Compound & System & Theory & Shortest bond length between an H atom of the adsorbate and an Mg atom of the surface [Å] \\
\hline
SiHMe3 adsorbed on bare MgO(100) & molecular adsorbate, areal density 0.71 nm⁻² & r²SCAN+rVV10 & 2.19 \\